Calculated properties

When Cr2VHf4N7 (C2/m) is calculated with DFT-PBEsol, the heat of formation is -1.35 eV per atom.

When FeAuC2O6 (R-3) is calculated with DFT (LDA) (remark: not the ground state), the lattice parameter along the a axis is 4.765 angstrom, the lattice parameter c is 15.43 angstrom, the mass density is 6.122 g/cm³ and the mean distance to the closest neighbouring atom is 1.467 angstrom.